Q: What does r²SCAN+rVV10 give for the band of the symmetric N-H stretch of hydrogen-bonded NH2 bonded to Si (mixed with the antisymmetric N-H stretch of weakly hydrogen-bonded NH2 bonded to Si; one mode per cell) at the reacting site before the step N-H* + SiMe3(NMe2) → N-SiMe3* + HNMe2 on amorphous Si3N4 with 4.3 NH2 and 4.3 NH per nm² (1.2 nm² cell) (remark: such values missed their lab check in r2SCAN+rVV10; one small patch, and a learned potential made the glass)?
A: The vibrational frequency in the harmonic approximation is 3519 cm^-1.

Q: What does r²SCAN+rVV10 give for the band of the torsion of OH bonded to Si (2 modes per cell) at the reacting site after the step O-H* + HfCl4 → O-HfCl3* + HCl on silicon (111) surface terminated with one OH group per outermost atom (supercell cross-section 1.2 nm²) (remark: an idealized termination; the product may have lower forms)?
A: The harmonic vibrational frequency (intensity-weighted average) is 497 cm^-1 and the harmonic wavenumber after deuteration (H → D) is 353 cm^-1.

Task: estimate the DFT-r2SCAN result for the B-Sc pair (B_Ga–Sc_Ga) in GaN (charge +1, Cs symmetry, local vibrational mode: the 3rd highest of 8, mostly of atoms other than the defect's B).
Answer: vibrational frequency in the harmonic approximation 833 cm^-1 and ω_harm (defect B: ¹¹B → ¹⁰B) 834 cm^-1

Task: estimate the PBEsol at r²SCAN's lattice result for the C-La pair (C_Al–La_Al) in alpha-Al2O3 (charge -2, C1 symmetry, local vibrational mode: the highest of 2) (remark: its lab check passed, but had no case like this).
Answer: vibrational frequency in the harmonic approximation 1045 cm^-1

Q: What does DFT-PBEsol give for the band of the rock of CH3 bonded to C (mixed with the C-C stretch of CH2 bonded to C and Si; wag of CH2 bonded to C and Si; one mode per cell) at the reacting site after the step O-H* + O-Si(nPr)Cl2* → (O)2Si(nPr)Cl* + HCl (earlier: Si(nPr)Cl3 binds at O-H and loses Cl as HCl) on a-SiO2 surface at a coverage of 4.1 OH/nm² (supercell cross-section 1.5 nm²) (remark: such values missed their lab check in r2SCAN+rVV10; one small patch, and a learned potential made the glass; the product may have lower forms)?
A: The vibrational frequency in the harmonic approximation is 1059 cm^-1.

Q: What does rev-vdW-DF2 give for the band of the rock of SiH2 bonded to two O (mixed with the skeletal bend at SiH2 bonded to two O; one mode per cell) at the reacting site after the step O-H* + O-SiH3* → (O)2SiH2* + H2 (earlier: SiH3(NiPr2) binds at O-H and loses NiPr2 as HNiPr2) on amorphous InGaZnO4 with 6.9 OH per nm² (1.2 nm² cell) (remark: such values missed their lab check in r2SCAN+rVV10; one small patch, and a learned potential made the glass; the product may have lower forms)?
A: The vibrational frequency in the harmonic approximation is 666 cm^-1.

Task: estimate the rev-vdW-DF2 result for the band of the up-and-down vibration of H bonded to three Ru (the higher in wavenumber of 2 such; 3 modes per cell) at the reacting site after the step SiH2* → SiH* + H* (earlier: SiH4 dissociates at its bond to H, then the fragment gives H to the face) on bare ruthenium (0001) substrate (supercell cross-section 1.0 nm²) (remark: such values missed their lab check in r2SCAN+rVV10; one H had left the Si atom beforehand, which the equation doesn't show; the product may have lower forms).
Answer: harmonic vibrational frequency (intensity-weighted average) 1184 cm^-1

Task: estimate the RPBE at r²SCAN's lattice result for the Be-N pair (Be_In–N_P) in InP (charge +2, Cs symmetry, local vibrational mode: the 2nd highest of 9 found about its light atoms).
Answer: vibrational wavenumber in the harmonic approximation using a cell with 64 sites and a single k point 768 cm^-1

Q: What does DFT-r2SCAN give for the Ca-H pair (Ca_La–H_i) in rhombohedral LaAlO3 (charge 0, C1 symmetry, local vibrational mode: the highest of 3, mainly a stretch of O-H) (remark: rough, as the stretch pulls hard on its neighbours)?
A: The vibrational frequency in the harmonic approximation is 3212 cm^-1, the harmonic frequency with the defect's H replaced by D is 2341 cm^-1 and the harmonic vibrational frequency with ¹⁸O substituted for ¹⁶O at an O site 0.99 Å from the defect H atom is 3201 cm^-1.

Q: What does r²SCAN+rVV10 give for a loss peak (mostly the scissor of SH2 bonded to Zn) in the infrared difference spectrum (after less before, reacting groups only, field normal to the surface, 20 cm-1 line width) of the step S-H* + SiMe3(NMe2) → S-SiMe3* + HNMe2 on sphalerite-type ZnS(110) with a 2:1 mix of molecular and dissociated (SH + H) H2S, totaling one molecule per surface Zn (supercell cross-section 1.2 nm²) (remark: the product may have lower forms)?
A: The vibrational frequency in the harmonic approximation is 1164 cm^-1.

Task: estimate the rev-vdW-DF2 result for the band of the antisymmetric B-H stretch of BH2 bonded to two Ge (one mode per cell) at the reacting site after the step B2H6(g) → BH3* + BH3(g) (at the two atoms of one dimer (bare Ge and bare Ge)) on Ge(001)-(2×1) surface terminated with hydrogen except at the reaction site (supercell cross-section 2.6 nm²) (remark: the product may have lower forms).
Answer: vibrational frequency in the harmonic approximation 2564 cm^-1

Task: estimate the DFT-PBEsol result for the band of the O-H stretch of OH bonded to Hf (one mode per cell) at the reacting site before the step O-H* + SiCl4 → O-SiCl3* + HCl on hydroxylated (-111) face of monoclinic-phase HfO2 with singly coordinated OH at 2.3 nm⁻² and bridging OH at 2.3 nm⁻² (supercell cross-section 1.3 nm²) (remark: such values missed their lab check in r2SCAN+rVV10).
Answer: vibrational frequency in the harmonic approximation 3704 cm^-1

Task: estimate the RPBE at r²SCAN's lattice result for Al on Mg's site next to B on Mg's site in MgO in Fm-3m (charge +2, Cs symmetry, local vibrational mode: the 3rd highest of 4, mostly of atoms other than the defect's B and Al) (remark: its lab check passed, but had no case like this).
Answer: vibrational wavenumber in the harmonic approximation using a cell with 78 sites and a single k point 840 cm^-1

Task: estimate the DFT-HSE06 result for the Cl-P pair (Cl_Se–P_Se) in 2H-WSe2 in P6_3/mmc (2H polytype, at the measured lattice, charge 0, C3v symmetry, local vibrational mode: the 2nd highest of 2, 2-fold degenerate).
Answer: vibrational frequency in the harmonic approximation 348 cm^-1

Task: estimate the r²SCAN+rVV10 result for the band of the Ir-Si stretch of Si bonded to three C and Ir (mixed with the skeletal bend at Si bonded to three C and Ir; one mode per cell) at the reacting site before the step Cl* + SiMe3* → SiMe3Cl (earlier: SiMe3Cl dissociates at its bond to Cl) on bare iridium (111) substrate (supercell cross-section 1.0 nm²) (remark: such values missed their lab check in r2SCAN+rVV10).
Answer: vibrational frequency in the harmonic approximation 314 cm^-1 and harmonic wavenumber after deuteration (H → D) 288 cm^-1

Q: What does DFT-PBEsol give for the band of the rock of CH3 bonded to N (the higher in wavenumber of 2 such; 4 modes per cell) at the reacting site after the step Hf(NMe2)4 → Hf(NMe2)3* + NMe2* on bare AlN(10-10) (0.9 nm² cell) (remark: the product may have lower forms)?
A: The harmonic vibrational frequency (intensity-weighted average) is 1218 cm^-1.